Pt2TiO6 in #60 | r2SCAN+U, Reuss's bound at 300 K | r2SCAN+U Reuss bulk modulus B_R at 300 K: 227.2 GPa
Y4Cr2NbSbO14 in #12 | r2SCAN+U, Reuss's bound at 300 K | r2SCAN+U Reuss bulk modulus B_R at 300 K: 183.7 GPa
Li4MoO5 in #2 | r2SCAN+U, Reuss's bound at 300 K | r2SCAN+U Reuss bulk modulus B_R at 300 K: 62.9 GPa
barium manganite in #185 | r2SCAN+U, Reuss's bound at 300 K | r2SCAN+U Reuss bulk modulus B_R at 300 K: 73.2 GPa